Computed values

When MgLa2CBi (space group P4/mmm) is calculated with r²SCAN, the lattice constant a is 5.347 Å and the lattice constant c is 4.460 Å.